First-principles data

According to HSE06, vanadium (V, which isn't a vacancy) on Ga's site in InGaZnO4 [P2/m] (Ga and Zn ordered in rows, charge 0, spin 1, about Cs symmetry, nucleus: In with 6 O at 2.16 to 2.23 Å, 3.64 Å from the atom with the most spin) (remark: the isotropic part lacks core polarization) has an isotropic hyperfine coupling constant a_iso for ¹¹⁵In of 18.8 MHz and an axial hyperfine parameter b for indium-115 (with A∥ = a + 2b) of 0.83 MHz. At the DD-r2SCAN level, Sb on Ga's site in zinc-blende GaAs [F-43m] (net spin 1 μB at charge +1 and 0 μB at charge 0) shows a trap level Et − Ev (+/0) of 1.10 eV and a trap depth Ec − Et (+/0) of 0.25 eV. At the r2SCAN-D4//ωB97X-D3(BJ) level, the gas-phase protolysis SiHCl3 + CH3CH2OH → SiCl3OCH2CH3 + H2 (remark: the same calculation in ωB97M-V missed its lab check on activation energies) shows an enthalpy of activation at 298 K (singlet pathway, from separated reactants) of 95.5 kJ/mol. At the PBEsol level, the band of the antisymmetric Ta-O stretch of OH bonded to Ta (mixed with the bend of OH bonded to Ta; one mode per cell) at the reacting site before the step Ta-O-H* + HfCl4 → Ta-O-HfCl3* + HCl (earlier: TaCl5 binds at O-H and loses Cl as HCl, then H2O replaces the grafted group's Cl with OH, releasing HCl (four times)) on α-cristobalite SiO2(101) with 4.9 single silanols per nm² (1.6 nm² cell) (remark: such values missed their lab check in r2SCAN+rVV10) shows a wave number (harmonic) of 522 1/cm. At the r2SCAN+rVV10 level, a free-standing rutile (P42/mnm) TiO₂(001) slab with 10 cation layers (2×2 cell, with 4 HF taken up on each face per 84 Å² cell) (remark: not checked against measurements; sensitive to the arrangement of H; the k-mesh can miss a band edge) shows an energy from the valence band maximum to the vacuum level (average of both surfaces) of 7.68 eV, a mean of the top- and bottom-surface EAs of 5.13 eV and a calculated band gap Eg (counting any surface states) of 2.55 eV. According to RPBE at r2SCAN's lattice, a phosphorus–phosphorus defect pair (P(Si)–P(Si)) in zirconium silicate (ZrSiO₄) [I4₁/amd] (charge 0, Cs symmetry, local vibrational mode: the only one) (remark: its lab check passed, but had no case like this; the structure may be metastable in r2SCAN; may lie within the host's longitudinal optical band) has a wave number within the harmonic approximation of 1107 1/cm. According to PBEsol ΔSCF on r2SCAN+rVV10 geometries, an O atom (in CH4AlO; bonded to H and Al, and to Hf of the surface; accepting an H bond from O, donating an H bond to O) of the adsorbed product of the step O-AlMe2* + H2O → O-AlMe(OH)* + CH4 (earlier: AlMe3 monomer binds at O-H and loses Me as CH4) on amorphous HfO2 with 6.7 OH per nm² (coverage 0.84 per nm²) (remark: its lab check passed, but had no case like this; one small patch, and a learned potential made the glass; the product may have lower forms) has a binding energy Eb of the oxygen 1s level with respect to the vacuum level of the surface without adsorbates (calibrated to one measured line) of 536.47 eV and a XPS chemical shift of O 1s from the substrate component of 1.96 eV. According to r2SCAN on HSE06 geometries, a carbon–silicon defect pair (C(N)–Si(N)) in β-silicon nitride (charge +1, spin 1/2, on the N site with 3 Si at a mean 1.73 Å and the N site with 3 Si at a mean 1.73 Å, about C1 symmetry, nucleus: Si with 3 N at 1.71 to 1.72 Å and 1 Si at 2.21 Å, 2.21 Å from the atom with the most spin) (remark: this charge is never the stable one) has a ∫(ρ↑ − ρ↓) dV over the atom's Voronoi cell of 0.028 electrons. At the ωB97M-V/SMD//B3LYP-D4 level, H₃O⁺-assisted cleavage of the Si–Ge bond by HF in water for the SiH₃-GeH₃ cluster model of SiGe (3 further explicit waters, etchant at 1 mol/L, its parts already together, direct path with no adduct) (remark: this method missed its lab check) shows a reactant complex (RC) electronic energy relative to infinitely separated reactants of -18.7 kJ/mol, a TS ΔEel vs. isolated reactants (Si-F forming, Si-Ge breaking, 3 H transfers) of 63.5 kJ/mol and an electronic energy of the post-reaction complex with respect to the separated reactants of -98.7 kJ/mol. At the rev-vdW-DF2 on r2SCAN+rVV10 geometries level, the reaction Si-CH3 + HBr → Si-Br + CH4 of one molecule with one Si-CH3 bond in organosilica glass (SiCOH) with equimolar CH3 and Si (model composition Si₂₂C₂₂O₃₃H₆₆) (at one 1.84 Å bond picked as typical, with the attacked Si bonded to O at 1.62, O at 1.63, O at 1.63 and C at 1.84 Å, and the leaving C to 3 H and 1 Si at angles of 111°, 111° and 111° to the bond) (remark: the same calculation in r2SCAN+rVV10 missed its lab check on reaction energies; the glass is a bond-switching model) shows a reaction energy ΔE (from the isolated molecule and bare glass, byproduct released as gas, negative if favorable) of -0.96 eV. According to PBEsol on HSE06 geometries, a scandium–hydrogen defect pair (Sc(Hf)–Hᵢ) in HZO (HfZrO₄) [Pc] (polar orthorhombic phase, Hf and Zr in alternate (001) planes, charge -1, spin 1/2, about C1 symmetry, nucleus: O with 2 Hf at 2.11 to 2.27 Å and 2 Zr at 2.14 to 2.23 Å, 2.23 Å from the atom with the most spin) (remark: this charge is never the stable one) has an isotropic ¹⁷O hyperfine constant A_iso of -8.09 MHz, an anisotropic part b of the ¹⁷O hyperfine interaction (A∥ = a_iso + 2b) of -5.15 MHz and a ∫(ρ↑ − ρ↓) dV over the atom's Voronoi cell of 0.051 electrons. At the r2SCAN level, the C vacancy at the Lomer dislocation in carbon (C) [Fd-3m] (Burgers vector 1/2⟨110⟩, line along ⟨110⟩, glide plane (001), core structure: 5/7 ring, one defect per 10.1 Å of line) (remark: this method missed its lab check in Si; the crystal between the cell's cores is strongly sheared) shows a binding energy to the dislocation in charge state -1 (positive = attractive) of 2.34 eV, a binding energy to the dislocation in charge state +1 (positive = attractive) of 2.14 eV, a binding energy to the dislocation in charge state 0 (positive = attractive) of 2.27 eV and a binding energy to the dislocation in charge state -2 (positive = attractive) of 3.57 eV. According to ωB97M-V/SMD//B3LYP-D4, Si–Si bond rupture on H₂O attack in aqueous medium (silicon represented by the cluster Si(OH)₃–SiH(SiH₃)₂) (3 further explicit waters, in pure water, associative path) (remark: this method missed its lab check; in ωB97M-V/SMD it lies below a neighboring minimum, so is no barrier from that side) has a ΔG_TS1 relative to the sum of the isolated reactants (Si–O bond making, T = 25 °C) of 51.2 kJ/mol and a Gibbs free energy of TS3 (H transfer) relative to the separated reactants at 25 °C of 44.0 kJ/mol. At the DD-PBE0 on HSE06 geometries level, a manganese–nitrogen defect pair (Mn(Ga)–Nᵢ) in hexagonal gallium nitride (charge 0, spin 5/2, about C1 symmetry, nucleus: Ga with 4 N at 1.91 to 1.98 Å, 3.36 Å from the atom with the most spin) (remark: a state with opposed spins is lower; not HSE06's ground state) shows an e²qQ/h for ⁶⁹Ga of 39.8 MHz and a ∫(ρ↑ − ρ↓) dV over the atom's Voronoi cell of 0.033 electrons. According to rev-vdW-DF2 with HSE06 band edges, a molybdenum interstitial in Ge₄Se₃S [P-1] (an ordered alloy, with the pure elements as reservoirs) (remark: a lower state may be missing; not checked against measurements) has a ΔHf (EF = E_VBM + Eg/2) of 2.34 eV and a preferred defect charge q with the electron chemical potential at mid-gap of 0.00 e. According to HSE06, chromium incorporated on the zinc sublattice in zinc-blende ZnS (net spin 4 μB at charge 0 and 5 μB at charge -1) (remark: such energies were too low in their lab check) has a vertical emission energy for radiative electron capture at charge state 0 of 0.40 eV, a vertical photoionization energy for electron emission from charge state -1 of 0.97 eV, a vertical emission energy for radiative capture of a hole by the defect in charge state -1 of 2.40 eV and a vertical optical ionization energy, hole to the valence band, initial charge state 0 of 2.97 eV. At the r2SCAN+rVV10//rev-vdW-DF2 level, the reaction Hf(CH3O)(MeCp)2(CH3)(g) + SiCl4(g) → HfSi(s) + 2 cyclo[C(CH2)CHCHCHCH](g) + CO(g) + CH4(g) + 4 HCl(g) (remark: this method missed its lab check, putting depositions too far uphill) shows a reaction energy (electronic) of 9.33 eV, a Gibbs reaction energy at 200 °C, all gases at 1 bar each of 4.60 eV, a Gibbs reaction energy at 300 °C, all gases at 1 bar each of 3.74 eV and a Gibbs reaction energy at 400 °C, all gases at 1 bar each of 2.89 eV. At the r2SCAN+rVV10 level, Ga on Mg's site in Mg3CdTe4 [P-43m] (an ordered alloy) shows an unpaired electron count at charge +1 of 0.0, an unpaired electron count at charge 0 of 1 and an unpaired electron count at charge -1 of 0.0. According to r2SCAN+rVV10, the reaction SiH3CH3(g) + H* → SiH2CH3* + H2(g) (exchange with a surface group; the two bonds swap partners) at a surface Sn atom next to Ge on H-passivated Ge(001)-(2×1) (2.56 nm² cell) (remark: not checked against measurements) has an adsorption energy before reaction, E(adsorbed) − E(separated) of -0.25 eV, a ΔE_rxn from the separated reactants to the separated products of -0.40 eV, a ΔE_rxn from the separated reactants to the adsorbed products, prior to desorption of -0.41 eV and a desorption energy of the volatile product of 0.01 eV. At the r2SCAN on PBEsol geometries level, randomly distributed substitutional Pt on Ti sites in titanium disilicide (TiSi₂) [Fddd] (2.9 per 100 lattice sites, or 9% of the Ti sites) shows an approx. Ti share of PDOS(EF) of 76 %, an approx. Si share of PDOS(EF) of 19 % and an approx. Pt share of PDOS(EF) of 6 %. According to PBEsol, germanium nitride (Ge₃N₄) [P6₃/m] (β-Si3N4-type structure, in shear on (01-10) along [0001], other stresses relaxed) (remark: the same calculation in r2SCAN missed its lab check) has a theoretical shear strength at the first true-stress peak of 10.8 GPa. At the DD-PBE0 on HSE06 geometries level, Ru on Al's site in alpha-Al2O3 [R-3c] (charge +1, spin 1, about C1 symmetry, nucleus: O with 3 Al at 1.87 to 2.01 Å and 1 Ru at 1.93 Å, 1.93 Å from the atom with the most spin) shows an isotropic ¹⁷O hyperfine constant A_iso of -3.50 MHz, an anisotropic part b of the ¹⁷O hyperfine interaction (A∥ = a_iso + 2b) of -5.09 MHz, an e²qQ/h for ¹⁷O of -3.57 MHz and a ∫(ρ↑ − ρ↓) dV over the atom's Voronoi cell of 0.092 electrons. According to one-shot HSE06 on r2SCAN+rVV10 orbitals and geometries, a slab model of the monoclinic ZrO₂ (001) surface (P21/c, free-standing, 6 cation layers) (2×1 cell, bare, doped with 1 Zn for Zr and 1 O vacancy per 54 Å² cell, dopants in the outermost cation layer) (remark: not checked against measurements) has a ΔE_sol for host + wurtzite ZnO → doped host + monoclinic ZrO₂ of -0.096 eV per Zn. At the rev-vdW-DF2 level, an ordered monolayer of the silanetriol C7H10O3Si (O-H* + R-Si(OH)3 → O-Si(OH)2R* + H2O, R = benzyl) on OH-terminated 4H-SiC(0001), one OH per outermost Si atom (3.49 molecules per nm², 2 per cell) (remark: on the hexagonally stacked one of this polytype's two terraces; the silanes aren't cross-linked) shows a mean molecule–substrate bond count of 1 per molecule and an average Si(molecule)–O(surface) bond distance of 1.65 Å.